Simulation summary

crystal & theory & remark & n-SBH [eV] & p-SBH [eV] \\
\hline
Nb4N5/Ge(111) metal-semiconductor junction & r2SCAN with HSE06 band edges & this method failed its lab check & 0.59 & 0.07 \\